DFT results

When the (110) facet of In4GeS4 (space group Pa-3) (a half layer of In2Ge2S2 termination above In, from the bulk band edges) is calculated with HSE06, the ionization energy is 6.31 eV.

We ran r²SCAN+rVV10 on the (11-20) facet of LiClO4·3H2O (space group P63mc) (a half layer of H termination above a half layer of H and O, from the bulk band edges) and found that its ionization energy is 7.56 eV.

When the (101) facet of Cs4TlSbCl12 (space group I41/amd) (Cl (out of SbCl3) termination above a half layer of Cl, 2 Cs, TlCl3 (out of TlCl4) and Cs2Cl2, from the bulk band edges) is calculated with r²SCAN+rVV10, the ionization energy is 6.84 eV.

When the (100) surface of Cs2Ca3(SO4)4 (space group P21/c) (ending in O over SO2, from the bulk band edges) is calculated with HSE06, the ionization energy is 8.49 eV.

When the (311) facet of cubic K2SnBr6 (Br (out of KBr3) termination above KBr2 (out of KBr3) and Sn, from the bulk band edges) is calculated with HSE06, the ionization energy is 7.35 eV.

We ran HSE06 on the (110) facet of ordered Mg0.25Cd0.25Zn0.5Te (space group I-42m) (Zn2Te2 termination above MgCdTe2, from the bulk band edges) and found that its ionization energy is 5.94 eV.

We ran r2SCAN on the (110) facet of Ba2In2O5 (space group Ima2) (a half layer of In termination above BaO, from the bulk band edges) and found that its ionization energy is 3.90 eV.

When the (100) facet of SmSF (space group P4/nmm) (a half layer of SmSF termination above SmSF, from the bulk band edges) is calculated with r2SCAN (remark: 4f levels left out), the ionization energy is 5.69 eV.

When the (010) facet of LiCrSi2O6 (space group P21/c) (a half layer of Li2O4 termination above CrSi2O2, O, O, O, O, CrSi2O2 and Li2O4, from the bulk band edges) is calculated with HSE06, the ionization energy is 8.83 eV.

When the (110) surface of Cu2O (space group Pn-3m) (ending in half a plane of Cu over CuO, from the bulk band edges) is calculated with r2SCAN, the ionization energy is 4.61 eV. Experimentally, Cu2O (Pn-3m) has an ionisation energy of 5.15 eV (photoemission threshold).

We ran r2SCAN on the (10-1) facet of monoclinic La2Ti2O7 (O termination above O, from the bulk band edges) and found that its ionization energy is 6.10 eV.

When the (110) facet of Ba3ZrS5 (space group I4/mcm) (BaS2 termination above Ba2Zr2S4, from the bulk band edges) is calculated with r²SCAN+rVV10, the ionization energy is 4.57 eV.

When the (100) facet of LaSF (space group P4/nmm) (LaSF termination above LaSF, from the bulk band edges) is calculated with r2SCAN, the ionization energy is 5.68 eV.

We ran HSE06 on the (101) facet of chalcopyrite ZnGeAs2 (space group I-42d) (a half layer of As termination above Zn, As and Ge, from the bulk band edges) and found that its ionization energy is 4.84 eV.

We ran r2SCAN on the (10-10) facet of UOF4 (space group R3m) (a half layer of F termination above 2 O, from the bulk band edges) and found that its ionization energy is 10.35 eV.

We ran r²SCAN+rVV10 on the (0001) surface of BaB2S4 (space group R-3c) (ending in Ba over 3 S, from the bulk band edges) and found that its ionization energy is 7.16 eV.